DFT results

Q: What does HSE give for GaAl4P4Bi [R3m] (remark: doubtful: it includes the strain energy of another functional's geometry)?
A: The formation energy is -0.5 eV per atom.

Task: estimate the PET-MAD-S 1.6 (machine-learned potential) result for ZnC4H4Se4 [#5].
Answer: formation energy 0.1 eV per atom

Task: estimate the AM05 result for BaRhSi3 [I4mm].
Answer: formation energy -0.6 eV per atom

Task: estimate the rVV10 result for SnPbCdO2Cl2 [#8].
Answer: formation energy -1.4 eV per atom

Task: estimate the rev-vdW-DF2 result for SiGe5P8 [Cc] (remark: doubtful: it includes the strain energy of another functional's geometry).
Answer: formation energy 0.1 eV per atom

Task: estimate the SevenNet-l3i5 (machine-learned potential) result for AgAlB4 [Immm].
Answer: formation energy 0.3 eV per atom

Task: estimate the DFT-LDA result for Ga2SnTe [#122] (remark: doubtful: it includes the strain energy of another functional's geometry).
Answer: formation energy -0.1 eV per atom

Q: What does HSE give for ordered TaW0.5Mo0.5C2 [#38] (remark: doubtful: it includes the strain energy of another functional's geometry)?
A: The formation energy is -0.2 eV per atom.

Task: estimate the DFT-LDA result for TaZrCN [#25].
Answer: formation energy -1.3 eV per atom

Task: estimate the r²SCAN result for SnSi5C6 [#25].
Answer: formation energy -0.1 eV per atom

Q: What does SOGGA give for VCo3Zn2 [#123]?
A: The formation energy is -0.1 eV per atom.

Task: estimate the r²SCAN result for Sr2As2O2Te2Se [C2/m].
Answer: formation energy -1.5 eV per atom

Task: estimate the PET-OMat-S (machine-learned potential) result for RuPdNi2 [#123].
Answer: formation energy 0.2 eV per atom

Q: What does GGA-PBEsol give for epsilon-Fe2N-type tungsten hemicarbide?
A: The formation energy is -0.1 eV per atom.
In the lab, W2C (hexagonal) shows a formation enthalpy of -26.4 kJ/mol (298 K).

Q: What does HSE give for Sn13C [#119]?
A: The formation energy is 0.3 eV per atom.

Task: estimate the DFT-LDA result for ordered Mg0.125Zn0.875S0.125Se0.875 [#156] (remark: doubtful: it includes the strain energy of another functional's geometry).
Answer: formation energy -0.8 eV per atom